{"compound": "orthorhombic Ag₈Hg₃FeGe₄O₁₆(110)", "space_group": "Imm2, #44", "method": "r2SCAN", "surface formation energy [J/m2]": 0.61}
{"compound": "trigonal BaMg₂Bi₂(112̄0)", "space_group": "P3̄m1, #164", "method": "r2SCAN", "surface formation energy [J/m2]": 0.53}
{"compound": "tetragonal CsLaW₂O₈", "space_group": "P4/nnc, #126", "system": "Nb incorporated on the W sublattice", "method": "the study of a defect (r2SCAN, along one configuration coordinate)", "Huang–Rhys parameter S of the defect center": 17.5, "width of the acceptor-related luminescence band at room temperature [eV]": 0.589}
{"compound": "tetragonal La₂Cu₂Ag", "space_group": "P4/mbm, #127", "method": "r2SCAN", "total magnetic moment per atom [μ_B/atom]": 0.00}
{"compound": "rhombohedral RbTbS₂", "space_group": "R3̄m, #166", "method": "r2SCAN+rVV10", "E_form [eV atom⁻¹]": -2.18}
{"compound": "rhombohedral Ni₁₆Sn₁₅SiO₄₈", "space_group": "R3, #146", "method": "r2SCAN+U", "E_form [eV atom⁻¹]": -1.65}
{"compound": "rhombohedral Cd₄TeS₃(112̄0)", "space_group": "R3m, #160", "method": "r2SCAN+rVV10", "valence band maximum below the vacuum level [eV]": 5.69}
{"compound": "rhombohedral K₂Mn₃I₈", "space_group": "R3̄m, #166", "method": "r2SCAN+U+rVV10", "theoretical minimum direct band gap [eV]": 3.23, "theoretical band gap including spin-orbit coupling [eV]": 2.87}
{"compound": "Au4BiP10", "space_group": "R3m", "method": "r2SCAN", "average volume per atom [Å³ per atom]": 20.5}
{"compound": "VFe2Be", "space_group": "Fm-3m", "method": "r2SCAN", "E_form [eV atom⁻¹]": -0.04}
{"compound": "olivine-type NaErGeO₄", "method": "r2SCAN", "E_form [eV atom⁻¹]": -2.72}
{"compound": "CoNiSi3", "space_group": "P63mc", "method": "r2SCAN", "mass density [g/cc]": 5.29, "energy relative to competing phases [meV per atom]": 104, "E_coh [eV atom⁻¹]": 5.02, "Fermi-level density of states [per eV per atom]": 0.34}